Simulation summary

Si-Sr-Ta-O glass (cation ratio Si:Sr:Ta = 39:39:22) | DFT-r2SCAN (remark: a learned potential made the glass) | E_form: -3.119 eV/atom
Si-Sr-Y-O glass (cation ratio Si:Sr:Y = 42:29:29) | DFT-r2SCAN (remark: a learned potential made the glass) | E_form: -3.328 eV/atom